Computed values

* T-phase (P42/nmc) HfO2 (101) film with 6 layers of metal ions and vacuum on both sides, indexed on a 3.6 × 3.6 × 5.2 Å cell, with 2 H2O taken up on each face, doped with 2 N for O and 1 O vacancy per 45 Å² cell, dopants in the outermost cation layer at the face with the lower vacuum level before doping: one-shot HSE06 on r2SCAN+rVV10 orbitals and geometries (remark: the same calculation in r2SCAN+rVV10 missed its lab check; the doped film is only metastable) segregation energy relative to the middle of the film (negative if favorable) -1.006 eV per N
* low quartz (silica), Os_Si, charge -1, spin 3/2, about C2 symmetry, nucleus: O with 1 Si at 1.60 Å and 1 Os at 1.93 Å, 1.93 Å from the atom with the most spin, mean of 2 alike: DD-PBE0 on HSE06 geometries a_iso(¹⁷O) -2.46 MHz, ¹⁷O anisotropic HFCC A_aniso (A∥ = A_iso + 2A_aniso) 4.48 MHz, ¹⁷O NQCC -4.00 MHz, Voronoi spin population of the atom 0.162 electrons
* surface reaction TaBr5* → TaBr4* + Br* over Al-terminated Al3Ta(110) with a preadsorbed Br density of 7.2 per nm², periodic surface cell of 1.4 square nanometres: r2SCAN+rVV10//rev-vdW-DF2 (remark: the same calculation in rev-vdW-DF2 missed its lab check on clean surfaces' barriers; the layer has a lower arrangement that the search missed; the surface itself rearranges; the layer rearranges into a higher form than its reference, and a lower one may exist; may include a further rebuilding of the surface; only an estimate, as no saddle converged; it binds differently on the clean surface) change in transition-state energy from the clean surface, with both energies relative to the gas 2.86 eV
* otherwise clean Si(001)-2×1 with a top layer of Ge, reaction C3H7* → H* + C3H6(g) (β-hydride elimination; the group's β H atom goes to a surface Ge atom that is two bonds from its site) at the two atoms of one dimer (Ge-C3H7 and Ge-H), computational cell spanning 2.36 nm^2: rev-vdW-DF2//r2SCAN+rVV10 (remark: not checked against measurements; a state with two lone dangling bonds may have a lower, spin-polarized form) ΔE_rxn (to separated products) 1.94 eV, surface reaction energy before desorption of the gaseous product 1.06 eV, desorption energy E_des of the gaseous product 0.89 eV
* HfO2/SiO2 bilayer on (001)-oriented Si0.75Ge0.25 epitaxially strained to the Si lattice, added S atom (bonded to 1 Si at 2.06 Å and 1 Ge at 2.31 Å with an angle of 96°; 0.1 Å into the Si0.75Ge0.25 from the Si0.75Ge0.25/SiO2 interface at the channel's upper face) at a Si dangling bond (backed by one Ge, one O and one Si) with added S (charge +1; at the Si0.75Ge0.25/SiO2 interface at the channel's upper face) in a stack: HSE06 ΔSCF (remark: atoms' shifts narrowly missed their lab check; one small model of the interface; the alloy is an ordered stand-in; the defect has rebonded away from its first site) S 2p3/2 line position on the binding-energy scale (Si0.75Ge0.25 VBM at zero, calibrated to one measured line) 161.83 eV
* amorphous SiO2 on amorphous InGaZnO4, O atom (bonded to 1 H at 0.97 Å, 1 Zn at 2.11 Å and 2 In at 2.20 to 2.42 Å; bonded to the added H; 2.0 Å into the amorphous InGaZnO4 from the interface) at an O vacancy with added H and F (charge +2; 2.9 Å into the amorphous InGaZnO4 from the interface) in a stack: r2SCAN ΔSCF on HSE06 geometries (remark: atoms' shifts narrowly missed their lab check; one small model of the interface; includes a wider rearrangement of the stack) ΔBE(O 1s) vs. the interior mean of defect-free amorphous InGaZnO4 1.60 eV
* aqueous equilibrium [Cu(CN)2(H2O)]⁻ + CN⁻ ⇌ [Cu(CN)3]²⁻ + H2O, ligand, in any protonation state: cyanide: LC-ωPBE-D3(BJ)/SMD//B3LYP-D4 with no outer waters (remark: the same calculation in ωB97M-V/SMD missed its lab check; the method's mean absolute error on like measurements is 10.4 log units) lg K for complex formation at 25 °C 9.1
* substitutional Rh at a site 4.2 Å below the Ru(0001) surface: r2SCAN+rVV10 on rescaled rev-vdW-DF2 geometries (remark: the same calculation in rev-vdW-DF2 missed its lab check on pure metals) Rh_Ru defect formation energy with chemical potentials from solid Rh and solid Ru -0.05 eV
* hydrogen-passivated Si(100)-2×1 surface with a single H on every dimer atom, C atom (in C5H5; bonded to H and 2 C; one of 4 alike) of the adsorbed product of the step Si-H* + CoCp2 → Si-C5H5* + CoH(C5H5), coverage = 0.85/nm2: r2SCAN on r2SCAN+rVV10 geometries (remark: the product may have lower forms) Bader effective charge of carbon in the ground state -0.13 e, Bader charge of C with the core hole (hole charge included) -1.23 e, adsorbate Bader electron gain in the core-hole state (overstates charge transfer) 0.22, spread of the C 1s initial-state shifts across like atoms (highest minus lowest) 0.15 eV
* gaseous TeH(NMe2), name: (dimethylamido)hydridotellurium: B2GP-PLYP-D3(BJ)//ωB97X-D3(BJ) (remark: not checked against measurements; the ion is at best metastable) AIE 7.45 eV
* Si–O bond-breaking reaction of the OH⁻ anion with the titanium silicate cluster SiF3-OTi(OH)3 in water, plus 3 explicit H2O, etchant conc. 1 M, proceeding associatively: LC-ωPBE-D3(BJ)/SMD//B3LYP-D4 (remark: this method missed its lab check; includes the metal's uptake of water; the metal may hold too few waters; forms with a further bridge, which can be much lower, were left out) TS4 Gibbs energy ΔG referenced to the separate reactants at 25 °C (Si–O bond rupture) -6.1 kJ/mol, relative Gibbs energy of the post-reaction complex (25 °C, separated reactants as zero) -51.3 kJ/mol
* zinc-blende GaAs (F-43m), interstitial Ti, charge +2, spin 1, about C3v symmetry, nucleus: As with 4 Ga at 2.38 to 2.47 Å, 5.05 Å from the atom with the most spin, mean of 3 alike: DD-PBE0 on HSE06 geometries (remark: the isotropic part lacks core polarization) Fermi contact hyperfine constant of ⁷⁵As 12.1 MHz, ⁷⁵As dipolar hyperfine coupling A_dip (A∥ = A_iso + 2A_dip) -0.30 MHz
* clean ZrN(100) surface, ordered monolayer of the phosphonic acid C4H11O3P (R-PO(OH)2 → RPO3H* + ½ H2, R = butyl), areal density 3.18 nm⁻², 1-molecule supercell: rev-vdW-DF2 number of gauche defects in the tails 0 per cell, average number of bonds to the surface 2 per molecule, average O(molecule)–Zr(surface) bond distance 2.22 Å
* ZrCp(NMe2)3 adsorbed on bare hexagonal La2O3(0001), associative (non-dissociative) adsorption at 0.83 nm⁻²: RPBE-D3//r2SCAN+rVV10 (remark: not checked against measurements) ΔE_ads (negative means binding) -1.75 eV
* 4H-silicon carbide, nearest-neighbor P_C–Si_C pair, 4H polytype, charge +1, Cs symmetry, local vibrational mode: the 3rd highest of 3, mainly a stretch of Si-Si, in a phonon gap: HSE06 at r2SCAN's lattice (remark: its lab check passed, but had no case like this) harmonic wavenumber 659 cm⁻¹
* nickel monosilicide (#62), Zn randomly substituted for Si, 6% of Si sites, equivalent to 3.1 per 100 total lattice sites: r2SCAN on PBEsol geometries rough proportion of the projected density of states (PDOS) at the Fermi energy due to nickel 81 %, rough proportion of the projected density of states (PDOS) at the Fermi energy due to silicon 18 %, rough proportion of the projected density of states (PDOS) at the Fermi energy due to zinc 1 %